{"compound": "amorphous In-Ga-Zn oxide (In:Ga:Zn = 3:1:1)", "system": "O atom (bonded to 2 In, 1 Ga and 1 Zn; 3.94 Å from the defect) at an O vacancy holding one H (charge +1; as H on metal; the missing O was bonded to 3 In; nearest metals In at 2.1 Å, In at 2.1 Å, In at 2.1 Å, Ga at 3.5 Å and In at 3.8 Å)", "method": "r2SCAN meta-GGA", "remark": "not checked against measurements; a learned potential made the glass; without the cell's charged background, about 0.2 eV higher per unit of positive charge; with the core hole its sign may differ", "initial-state O 1s core-level shift (CLS) from the mean O binding energy in the defect-free film [eV]": 0.42, "O 1s binding energy shift in the initial-state approximation, relative to the same atom without the defect [eV]": -0.04}
{"compound": "gaseous Mo(NtBu)H⁻", "system": "triplet, anion of: (tert-butylimido)hydridomolybdenum", "method": "ωB97M-V//ωB97X-D3(BJ)", "remark": "a ground state's spin is unsure", "ΔEel(triplet → quintet) [eV]": 0.22}
{"compound": "reaction Ru(dmpd)* + O* → Ru(CH3C(CH)CHC(CH2)CH3)* + OH* on Ru(10-15)", "system": "dmpd: 2,4-dimethylpentadienyl", "method": "rev-vdW-DF2", "remark": "this method missed its lab check", "energy barrier measured from the isolated adsorbed reactants [eV]": 1.71}
{"compound": "aqueous-phase hydrolysis of the Si-O linkage by water in the Si(OH)2F-OSi(OH)3 cluster representing SiO2", "system": "associative pathway in pure water, 3 extra explicit H2O", "method": "ωB97M-V/SMD//B3LYP-D4", "remark": "this method missed its lab check", "electronic energy of the pre-reaction complex with respect to the separated reactants [kJ mol⁻¹]": -64.4, "relative electronic energy of TS1 (Si–O bond forming, separated reactants = 0) [kJ mol⁻¹]": -37.6, "electronic energy ΔE of the first intermediate (an adduct) with the separated reactants as zero [kJ mol⁻¹]": -42.7, "electronic energy of the second saddle point (H transfer) relative to the separated-reactant asymptote [kJ mol⁻¹]": -17.0, "ΔE_elec of INT2 (adduct) vs. separated reactants [kJ mol⁻¹]": -24.9, "third-step (H transfer) transition-state electronic energy relative to the reactants at infinite separation [kJ mol⁻¹]": -15.5}
{"compound": "zinc blende Si0.5Ge0.5", "space_group": "#216", "system": "F interstitial, atomically ordered alloy, net magnetization 0 μB/cell (q = +1), 1 μB/cell (q = 0)", "method": "DD-r2SCAN", "remark": "the same atoms are lower as another defect; one charge is never the lowest (negative U); from an extrapolated curve; such barriers missed their lab check, and real ones can be far lower", "height of the crossing point above the initial-state minimum in the configuration coordinate diagram, electron capture at q = +1 [eV]": 0.06}
{"compound": "silicon", "system": "Al interstitial, q = +1, no scattering by free electrons or holes", "method": "r2SCAN + T-matrix and Boltzmann transport", "remark": "this method missed its lab check on dopants that give free carriers", "defect density required to reduce the lattice thermal conductivity by 10% at 300 K [cm^-3]": 1.3e+19, "defect density required to reduce the lattice thermal conductivity by 50% at 300 K [cm^-3]": 2.5e+20}
{"compound": "a-SiO2 slab with 4.1 surface OH per nm²", "system": "reaction MoOF4 → MoOF3* + F* (opening one of the surface's Si-O bonds), 1.45 nm² supercell", "method": "r2SCAN+rVV10", "remark": "one patch of a glass that a learned potential made; the slab has a lower form", "Bader charge of the reacting Si atom at the transition state [e]": 3.36, "Bader charge of the reacting O atom at the transition state [e]": -1.61, "Bader charge of the reacting Mo atom at the transition state [e]": 3.02, "Bader charge of the reacting F atom at the transition state [e]": -0.74}
{"compound": "bare C54-TiSi2(001)", "system": "MoCl5 adsorbed on a full inhibitor layer of (dimethylamino)trimethylsilane (bound by SiMe3(NMe2) → SiC3H9* + C2H6N*; 1.3 per nm²), less one molecule per cell,, 1.57 nm² cell", "method": "transition-state theory on rev-vdW-DF2//r2SCAN+rVV10", "remark": "not checked against measurements; the inhibitors move aside, over an unknown barrier; the slab has a lower form; with estimated vibrations", "Arrhenius activation energy of molecular desorption at 400 °C [eV]": 7.11, "log10(k_des/s⁻¹) for molecular desorption at 250 °C": -49.1, "log10(k_des/s⁻¹) for molecular desorption at 400 °C": -33.8, "log10(k_des/s⁻¹) for molecular desorption at 550 °C": -24.2}
{"compound": "polar o-Hf0.5Zr0.5O2 with 12.5% of the cations replaced by Ce", "system": "(111) film, biaxial strain ε = +2%, one quasi-random cation arrangement in a Hf14Zr14Ce4O64 cell", "method": "r2SCAN+rVV10", "Z*(Ce), mean [e]": 5.49, "Z*(Hf), mean [e]": 5.31, "Z*(Zr), mean [e]": 5.38, "Z*(O), mean [e]": -2.68}
{"compound": "wurtzite GaN with In on 33.3% of the cation sites", "system": "(0001) film at -3% biaxial strain, one quasi-random Ga32In16N48 cell, single domain", "method": "GGA-PBEsol", "remark": "the same calculation in r2SCAN+rVV10 missed its lab check", "effective thin-film piezoelectric coefficient d33,f (substrate-clamped, along the surface normal) [pm/V]": 1.51}
{"compound": "amorphous Si3N4 with 4.3 NH2 and 4.3 NH per nm²", "system": "reaction N-H* + MoCp2H2 → N-MoH(C5H5)2* + H2 (MoCp2H2 = bis(cyclopentadienyl)dihydridomolybdenum), 1.16 nm² cell, gas at 10 Pa", "method": "transition-state theory on optB88-vdW//r2SCAN+rVV10", "remark": "r2SCAN+rVV10 missed its lab check on sticking probabilities; its edge-sharing tetrahedra may be unusually reactive; one patch of a glass that a learned potential made; the slab has a lower form; with estimated vibrations", "decadic logarithm of the rate coefficient in s⁻¹ for reaction out of the adsorbed state at 250 °C": -11.4}
{"compound": "elementary step Al(CH3CH(CH2)CH3)Cl* → AlCl* + CH3CH(CH2)CH3* over γ-TiAl(110) with Al termination", "method": "harmonic transition-state theory on rev-vdW-DF2", "remark": "this method missed its lab check on barriers", "log10 of the forward rate constant in s⁻¹ at 200 °C": 8.0, "log10 of the forward rate constant in s⁻¹ at 300 °C": 8.8, "log10 of the forward rate constant in s⁻¹ at 400 °C": 9.3, "log10(k_rev/s⁻¹) at 300 °C, per site at unit coverages": 11.5}
{"compound": "Mo self-diffusion along the coincidence interface of Mo(110) with bcc Ta(110)", "system": "CSL-type match of 9:8 surface cells, in-plane rotation 19.5°, Ta strain 1.1% and 1.1%", "method": "r2SCAN meta-GGA", "remark": "this method missed its lab check; an idealized interface; metastable, as the host can rebuild around the defect; an atom of the conductor has entered the other material", "Em^vac along [-111] for Mo [eV]": 2.76, "Em^vac along [1-12] for Mo [eV]": 2.76}
{"compound": "gas-phase EI fragmentation pathway HCS + e⁻ → CS + H⁺ + 2e⁻", "method": "r2SCAN-D4//ωB97X-D3(BJ)", "remark": "not checked against measurements", "thermodynamic threshold (T = 0 K) [eV]": 16.02}
{"compound": "L12 TaIr3", "space_group": "Pm-3m", "system": "averaged over orientations, single crystal with fully diffuse surfaces", "method": "r2SCAN + spin-orbit coupling + a Boltzmann size-effect model", "remark": "not checked against measurements; its bulk resistivity comes from a calculation that missed its lab check", "film resistivity ρ at t = 5 nm, T = 295 K [μΩ-cm]": 22.6, "film resistivity ρ at t = 10 nm, T = 295 K [μΩ-cm]": 16.4, "film resistivity ρ at t = 20 nm, T = 295 K [μΩ-cm]": 12.9, "film resistivity ρ at t = 50 nm, T = 295 K [μΩ-cm]": 10.7}
{"compound": "a-In–Ga–Zn–O with cation ratio In:Ga:Zn = 2:1:1", "system": "O atom (bonded to 2 In, 1 Ga and 1 Zn; 3.98 Å from the defect) at interstitial H (charge -1; as a hydroxyl; nearest metals In at 2.5 Å, Zn at 2.6 Å, Ga at 2.6 Å, In at 2.6 Å and In at 3.0 Å)", "method": "HSE06 on r2SCAN geometries", "remark": "such values missed their lab check; a learned potential made the glass; it may ionize in a larger cell; metals trap two of the electrons, and in HSE06 such forms are almost never as stable as charge +1; includes a lasting rearrangement of the glass; the sign means little, as η is near 1", "¹⁷O quadrupolar coupling constant C_Q [MHz]": -1.89}
{"compound": "reaction N2* → 2 N* on Ru/Si-terminated CsCl-type RuSi(110)", "method": "r2SCAN+rVV10//rev-vdW-DF2", "remark": "the same calculation in rev-vdW-DF2 missed its lab check; a much lower path may exist", "activation energy (Ea) relative to the adsorbed reactant state [eV]": 2.68, "transition-state level on the energy profile, with the gas-phase reactant as zero [eV]": 2.09}
{"compound": "Ge–H bond oxidation in Ge(OH)3-H by aqueous peracetic acid (PAA)", "system": "3 extra explicit H2O, [etchant] = 1 M, multistep oxidation pathway", "method": "ωB97M-V/SMD//B3LYP-D4", "remark": "this method missed its lab check; probably too high, as this functional overestimates saddles with a long O-O bond", "electronic energy of the second transition state relative to the separated reactants (H-O forms, Ge-H breaks and O-O breaks) [kJ/mol]": 75.5}
{"compound": "rhombohedral bismuth telluride", "space_group": "#166", "system": "Cr at the Bi position", "method": "HSE06 hybrid DFT", "remark": "this method missed its lab check", "maximum stable charge state [e]": 0.00, "q_min (lowest stable charge state) [e]": -1}
{"compound": "the gas-phase reaction GeH3(NMe2) → GeH4 + MeN=CH2", "method": "r2SCAN-D4//PBE0-D3(BJ)", "remark": "not checked against measurements", "ΔH‡ (298 K), one step [kJ mol⁻¹]": 306.3}
{"compound": "the asymmetric 50.1° grain boundary (2 -3 0)/(-2 8 -7) (Σ39) in CsCl-type RuAl", "method": "r2SCAN meta-GGA", "site-to-nucleus distance of the largest interstitial site [angstrom]": 2.15}
{"compound": "2H-WSe2 (P63/mmc) with As on 1.56% of the Se sites (5.0×10²⁰ cm⁻³)", "system": "bulk layered crystal, periodic array of neutral dopants, at the undoped r2SCAN+rVV10 lattice, no spin-orbit coupling", "method": "LAK on r2SCAN+rVV10 geometries", "remark": "not checked against measurements; the sampled k-points may miss some valleys", "E_VBM − EF [eV]": 0.236, "εc − εF [eV]": 1.396}
{"compound": "3C-silicon carbide", "system": "H interstitial, 3C polytype, charge 0, spin 1/2, about Cs symmetry, nucleus: C with 1 H at 1.08 Å and 3 Si at 1.87 Å, 2.74 Å from the atom with the most spin", "method": "HSE06 hybrid DFT", "remark": "this charge is never the stable one; the cell is far too small for this state", "A_iso(¹³C) [MHz]": 40.9, "dipolar part of the ¹³C hyperfine interaction, (A∥ − A_iso)/2 [MHz]": 1.19, "net spin within the atom's Voronoi cell [electrons]": 0.013, "local s-channel spin population (PAW-sphere projection) [electrons]": 0.006, "PAW-sphere p spin population of the atom [electrons]": 0.007}
{"compound": "gas-phase dissociation IrCp(CO)(CNMe) → IrCp(CNMe) + CO", "system": "CNMe: methyl isocyanide", "method": "PBE0-D3(BJ)//ωB97X-D3(BJ)", "remark": "not checked against measurements; a ground state's spin is unsure", "energy required to break the bond at T = 0 K [eV]": 3.13}
{"compound": "NaCl-type AlN with Hf on 6.25% of cation sites, compensated by 2.08% cation-site vacancies", "system": "zero stress, one Al44Hf3N48 special quasirandom structure (SQS)", "method": "DFT-LDA", "remark": "the same calculation in r2SCAN+rVV10 missed its lab check", "ΔE vs. wurtzite (B4) [meV per formula unit]": 136.5}
{"compound": "a-In–Ga–Zn–O with cation ratio In:Ga:Zn = 2:1:2", "system": "O atom (of a hydroxyl; neighbours In at 2.21 Å (which has 6 O), In at 2.32 Å (6 O), In at 2.34 Å (5 O); H at 0.993 Å; 0.99 Å from the defect) at interstitial H (charge +1; as a hydroxyl; nearest metals In at 2.5 Å, Ga at 2.7 Å, In at 2.7 Å, In at 2.9 Å and Ga at 2.9 Å)", "method": "r2SCAN with a full core hole", "remark": "such values missed their lab check; a learned potential made the glass", "O K-edge absorption onset shift relative to the same atom without the defect [eV]": 1.54, "defect-induced shift of the same atom's O K-edge absorption centroid [eV]": 1.06}
{"compound": "amorphous In-Ga-Zn oxide (In:Ga:Zn = 1:3:2)", "system": "Zn atom (bonded to 4 O at 1.89 to 2.07 Å), defect-free, quenched sample 1", "method": "r2SCAN meta-GGA", "remark": "such values missed their lab check; a learned potential made the glass", "⁶⁷Zn quadrupolar coupling constant C_Q [MHz]": 21.9, "EFG asymmetry parameter η": 0.55}
{"compound": "TiN(111), with a full layer of O in the places of the next N, and H on one O in three", "system": "bis(dimethylamino)dimethylsilane adsorbed, 0.93 nm² cell", "method": "optB88-vdW//r2SCAN+rVV10", "remark": "not checked against measurements", "E_ads of the molecule (negative = bound) [eV]": -1.32}
{"compound": "Σ3 (55-4)//(-1-18) asymmetric tilt boundary about [1-10] in body-centered cubic tantalum", "method": "r2SCAN meta-GGA", "minimum Ta-Ta internuclear distance [angstrom]": 2.58}
{"compound": "ditungsten carbide", "space_group": "#162", "system": "H interstitial, additional low-energy H_i geometry, neighbours W ×6 and C ×2, nearest pristine-lattice W site at 2.10 Å", "method": "r2SCAN meta-GGA", "remark": "not checked against measurements", "ΔE without ZPE vs. the lowest-energy r2SCAN site (H next to 6 W and 2 C) [eV]": 0.07}
{"compound": "the gas-phase ion-pair formation e⁻ + Y(SiH3)Cl2 → Y(SiH3)Cl⁺ + Cl⁻ + e⁻", "method": "B2GP-PLYP-D3(BJ)//ωB97X-D3(BJ)", "remark": "not checked against measurements", "thermodynamic threshold (T = 0 K) [eV]": 8.13}
{"compound": "the gas-phase reaction TiCp(OMe)3 + H2 → TiCpH(OMe)2 + MeOH", "method": "ωB97M(2)//PBE0-D3(BJ)", "remark": "not checked against measurements", "enthalpy of activation at 298 K (one step, relative to separated reactants) [kJ mol⁻¹]": 144.5}